Calculated properties

Rb3Pr3P4S16 (P-1) | r²SCAN+rVV10 shifted to the HSE06 gap | refractive index in the long-wavelength limit 2.16 | electronic part of the relative permittivity (εel) 4.67 | real part of the complex refractive index at 589 nm 2.25 | birefringence Δn at long wavelengths 0.067 | 589 nm birefringence 0.085 | Abbe's number 18
NiAu2InO6 (C2/c) | r²SCAN+U shifted to the HSE06 gap | refractive index in the long-wavelength limit 2.57 | electronic part of the relative permittivity (εel) 6.63 | real part of the complex refractive index at 589 nm 2.85 | birefringence Δn at long wavelengths 0.581 | 589 nm birefringence 0.692 | direct absorption edge (α = 1 μm⁻¹) 2.26 eV
CsUMoO6 (Imma) | r²SCAN+U shifted to the HSE06 gap | refractive index in the long-wavelength limit 2.41 | electronic part of the relative permittivity (εel) 5.79 | real part of the complex refractive index at 589 nm 2.66 | birefringence Δn at long wavelengths 0.163 | 589 nm birefringence 0.467 | direct absorption edge (α = 1 μm⁻¹) 1.06 eV
SrAcGaS4 (P21/m) | r²SCAN+rVV10 shifted to the HSE06 gap | refractive index in the long-wavelength limit 2.29 | electronic part of the relative permittivity (εel) 5.24 | real part of the complex refractive index at 589 nm 2.38 | birefringence Δn at long wavelengths 0.055 | 589 nm birefringence 0.055 | Abbe's number 19